{"compound": "RhTaTe4", "space_group": "C2/m", "method": "r2SCAN+rVV10", "ρ_calc [g/cm3]": 8.18, "cohesive energy per atom [eV atom⁻¹]": 4.50, "density of states at the Fermi level [per eV per atom]": 0.137}